Computed values

We ran r2SCAN+rVV10 on monoclinic RbHfSe2F (P21/m) and found that its EFG tensor eigenvalue Vzz for Rb is -2.74 ×10²¹ V/m², its electric field gradient asymmetry η at the rubidium nucleus is 0.15, its unsigned quadrupole coupling constant (QCC) of Rb is 8.83 MHz, its highest ν_NQR(Rb) is 4.43 MHz, its EFG tensor eigenvalue Vzz for Hf is -15.4 ×10²¹ V/m² and its electric field gradient asymmetry η at the hafnium nucleus is 0.01.
When tetragonal Fe2MoAl (P4/mmm) is calculated with r²SCAN, the EFG tensor eigenvalue Vzz for Al is -1.46 ×10²¹ V/m², the electric field gradient asymmetry η at the aluminum nucleus is 0.08, the unsigned quadrupole coupling constant (QCC) of Al is 5.17 MHz and the highest ν_NQR(Al) is 1.55 MHz.
When Na2UCl6 (P42/mnm) is calculated with r2SCAN+U, the EFG tensor eigenvalue Vzz for Na is 0.059 ×10²¹ V/m², the electric field gradient asymmetry η at the sodium nucleus is 0.57, the unsigned quadrupole coupling constant (QCC) of Na is 0.148 MHz and the highest ν_NQR(Na) is 0.078 MHz.
We ran r2SCAN+rVV10 on tetragonal YbHAt (P4/nmm) and found that its EFG tensor eigenvalue Vzz for H is -0.10 ×10²¹ V/m², its electric field gradient asymmetry η at the hydrogen nucleus is 0.00, its unsigned quadrupole coupling constant (QCC) of H is 0.0069 MHz, its highest ν_NQR(H) is 0.0052 MHz, its EFG tensor eigenvalue Vzz for At is 8.71 ×10²¹ V/m² and its electric field gradient asymmetry η at the astatine nucleus is 0.00.
We ran r²SCAN on trigonal ZnGa8Al6 (P-3) and found that its EFG tensor eigenvalue Vzz for Zn is 4.78 ×10²¹ V/m², its electric field gradient asymmetry η at the zinc nucleus is 0.00, its unsigned quadrupole coupling constant (QCC) of Zn is 14.1 MHz, its highest ν_NQR(Zn) is 4.23 MHz, its EFG tensor eigenvalue Vzz for Al is -1.00 ×10²¹ V/m² and its electric field gradient asymmetry η at the aluminum nucleus is 0.14.
When monoclinic NH4GaBP2O8(OH) (P21/c) is calculated with r²SCAN, the EFG tensor eigenvalue Vzz for N is -0.80 ×10²¹ V/m², the electric field gradient asymmetry η at the nitrogen nucleus is 0.80, the unsigned quadrupole coupling constant (QCC) of N is 0.396 MHz, the highest ν_NQR(N) is 0.376 MHz, the EFG tensor eigenvalue Vzz for Ga is -2.65 ×10²¹ V/m² and the electric field gradient asymmetry η at the gallium nucleus is 0.27.
When triclinic C13H12Br2N2Zn (P-1) is calculated with r2SCAN+rVV10, the EFG tensor eigenvalue Vzz for Zn is 4.86 ×10²¹ V/m², the electric field gradient asymmetry η at the zinc nucleus is 0.35, the unsigned quadrupole coupling constant (QCC) of Zn is 14.3 MHz and the highest ν_NQR(Zn) is 4.20 MHz.
When NaCaB5O9 (P21/c) is calculated with r²SCAN, the EFG tensor eigenvalue Vzz for Na is 1.01 ×10²¹ V/m², the electric field gradient asymmetry η at the sodium nucleus is 0.19, the unsigned quadrupole coupling constant (QCC) of Na is 2.53 MHz, the highest ν_NQR(Na) is 1.27 MHz, the EFG tensor eigenvalue Vzz for Ca is 3.47 ×10²¹ V/m² and the electric field gradient asymmetry η at the calcium nucleus is 0.22.
When Ba2Ni2Ga (R-3m) is calculated with r2SCAN+rVV10, the EFG tensor eigenvalue Vzz for Ba is -5.20 ×10²¹ V/m², the electric field gradient asymmetry η at the barium nucleus is 0.00, the unsigned quadrupole coupling constant (QCC) of Ba is 29.6 MHz, the highest ν_NQR(Ba) is 14.8 MHz, the EFG tensor eigenvalue Vzz for Ni is 4.33 ×10²¹ V/m² and the electric field gradient asymmetry η at the nickel nucleus is 0.00.
When tetragonal GeO2 (I-4m2) is calculated with r²SCAN, the EFG tensor eigenvalue Vzz for Ge is 1.46 ×10²¹ V/m², the electric field gradient asymmetry η at the germanium nucleus is 0.11, the unsigned quadrupole coupling constant (QCC) of Ge is 6.91 MHz and the highest ν_NQR(Ge) is 1.15 MHz.
We ran r²SCAN on ScZn3 (Cmcm) and found that its EFG tensor eigenvalue Vzz for Sc is -1.80 ×10²¹ V/m², its electric field gradient asymmetry η at the scandium nucleus is 0.11, its unsigned quadrupole coupling constant (QCC) of Sc is 9.57 MHz and its highest ν_NQR(Sc) is 2.05 MHz.
When trigonal AlSnS2 (P3m1) is calculated with r2SCAN+rVV10, the EFG tensor eigenvalue Vzz for Al is 0.26 ×10²¹ V/m², the electric field gradient asymmetry η at the aluminum nucleus is 0.00, the unsigned quadrupole coupling constant (QCC) of Al is 0.928 MHz and the highest ν_NQR(Al) is 0.278 MHz.
We ran r²SCAN on orthorhombic Gd2ZrO5 (Cmcm) and found that its EFG tensor eigenvalue Vzz for Gd is 12.2 ×10²¹ V/m², its electric field gradient asymmetry η at the gadolinium nucleus is 0.67, its unsigned quadrupole coupling constant (QCC) of Gd is 375 MHz, its highest ν_NQR(Gd) is 201 MHz, its EFG tensor eigenvalue Vzz for Zr is 8.54 ×10²¹ V/m² and its electric field gradient asymmetry η at the zirconium nucleus is 0.99.
We ran r²SCAN on monoclinic Fe2Pt8Au (C2/m) and found that its EFG tensor eigenvalue Vzz for Fe is -1.45 ×10²¹ V/m² and its electric field gradient asymmetry η at the iron nucleus is 0.57.
We ran r2SCAN+rVV10 on Ag2SnTeSe2 (Cmc21) and found that its EFG tensor eigenvalue Vzz for Ag is 5.34 ×10²¹ V/m², its electric field gradient asymmetry η at the silver nucleus is 0.24, its EFG tensor eigenvalue Vzz for Sn is -9.89 ×10²¹ V/m², its electric field gradient asymmetry η at the tin nucleus is 0.79, its EFG tensor eigenvalue Vzz for Te is -44.1 ×10²¹ V/m² and its electric field gradient asymmetry η at the tellurium nucleus is 0.50.
We ran r2SCAN+U+rVV10 on trigonal KCaVCl6 (P-31c) and found that its EFG tensor eigenvalue Vzz for Cl is 8.60 ×10²¹ V/m², its electric field gradient asymmetry η at the chlorine nucleus is 0.49, its unsigned quadrupole coupling constant (QCC) of Cl is 17.0 MHz and its highest ν_NQR(Cl) is 8.84 MHz.
We ran r²SCAN on tetragonal Sc2CoGa8 (P4/mmm) and found that its EFG tensor eigenvalue Vzz for Sc is -0.26 ×10²¹ V/m², its electric field gradient asymmetry η at the scandium nucleus is 0.00, its unsigned quadrupole coupling constant (QCC) of Sc is 1.40 MHz, its highest ν_NQR(Sc) is 0.299 MHz, its EFG tensor eigenvalue Vzz for Co is 0.54 ×10²¹ V/m² and its electric field gradient asymmetry η at the cobalt nucleus is 0.00.
When tetragonal Mg2MoIr5B2 (P4/mbm) is calculated with r²SCAN, the EFG tensor eigenvalue Vzz for Mg is 0.27 ×10²¹ V/m², the electric field gradient asymmetry η at the magnesium nucleus is 0.73, the unsigned quadrupole coupling constant (QCC) of Mg is 1.30 MHz, the highest ν_NQR(Mg) is 0.359 MHz, the EFG tensor eigenvalue Vzz for Mo is -9.31 ×10²¹ V/m² and the electric field gradient asymmetry η at the molybdenum nucleus is 0.00.
When monoclinic LiMn(CO3)(SO4) (P21) is calculated with r2SCAN+U, the EFG tensor eigenvalue Vzz for Li is 0.154 ×10²¹ V/m², the electric field gradient asymmetry η at the lithium nucleus is 0.94, the unsigned quadrupole coupling constant (QCC) of Li is 0.149 MHz, the highest ν_NQR(Li) is 0.085 MHz, the EFG tensor eigenvalue Vzz for Mn is 3.69 ×10²¹ V/m² and the electric field gradient asymmetry η at the manganese nucleus is 0.89.
We ran r²SCAN on monoclinic Sc2IrGe (P21/m) and found that its EFG tensor eigenvalue Vzz for Ge is 14.2 ×10²¹ V/m², its electric field gradient asymmetry η at the germanium nucleus is 0.08, its unsigned quadrupole coupling constant (QCC) of Ge is 67.3 MHz and its highest ν_NQR(Ge) is 11.2 MHz.
When tetragonal CaPd6Bi (P4/mmm) is calculated with r²SCAN, the EFG tensor eigenvalue Vzz for Ca is -0.63 ×10²¹ V/m², the electric field gradient asymmetry η at the calcium nucleus is 0.00, the unsigned quadrupole coupling constant (QCC) of Ca is 0.622 MHz, the highest ν_NQR(Ca) is 0.133 MHz, the EFG tensor eigenvalue Vzz for Bi is 4.41 ×10²¹ V/m² and the electric field gradient asymmetry η at the bismuth nucleus is 0.00.
We ran r²SCAN on hexagonal BaPt2Cu3 (P6/mmm) and found that its EFG tensor eigenvalue Vzz for Ba is 19.1 ×10²¹ V/m², its electric field gradient asymmetry η at the barium nucleus is 0.00, its unsigned quadrupole coupling constant (QCC) of Ba is 109 MHz, its highest ν_NQR(Ba) is 54.5 MHz, its EFG tensor eigenvalue Vzz for Cu is 6.55 ×10²¹ V/m² and its electric field gradient asymmetry η at the copper nucleus is 0.15.
When SrNi2Si (P63/mmc) is calculated with r²SCAN, the EFG tensor eigenvalue Vzz for Sr is -10.5 ×10²¹ V/m², the electric field gradient asymmetry η at the strontium nucleus is 0.00, the unsigned quadrupole coupling constant (QCC) of Sr is 77.2 MHz, the highest ν_NQR(Sr) is 12.9 MHz, the EFG tensor eigenvalue Vzz for Ni is 4.52 ×10²¹ V/m² and the electric field gradient asymmetry η at the nickel nucleus is 0.00.
We ran r²SCAN on orthorhombic LaSbS3 (Pnma) and found that its EFG tensor eigenvalue Vzz for La is -8.34 ×10²¹ V/m², its electric field gradient asymmetry η at the lanthanum nucleus is 0.29, its unsigned quadrupole coupling constant (QCC) of La is 41.6 MHz, its highest ν_NQR(La) is 8.83 MHz, its EFG tensor eigenvalue Vzz for Sb is -24.7 ×10²¹ V/m² and its electric field gradient asymmetry η at the antimony nucleus is 0.11.